Computed values

| Crystal | System | Method | Remark | Energy as a hydroxyl beside two trapped electrons less that as a hydride (charge -1) [eV] |
|---|---|---|---|---|
| H_i defect in amorphous In-Ga-Zn oxide, cation ratio In:Ga:Zn = 10:1:1 | site-averaged | DD-PBE0 | a learned potential made the glass; not checked against measurements; some of its traps are shallow in r2SCAN, and may ionise in a larger cell | -0.30 |
| H_i defect in amorphous In-Zn oxide, cation ratio In:Zn = 1:5 | site-averaged | HISS | a learned potential made the glass; not checked against measurements; some of its traps are shallow in r2SCAN, and may ionise in a larger cell | 0.03 |
| H_i defect in amorphous In-Hf oxide, cation ratio In:Hf = 5:1 | site-averaged | DD-PBE0 | a learned potential made the glass; not checked against measurements; some of its traps are shallow in r2SCAN, and may ionise in a larger cell | -0.45 |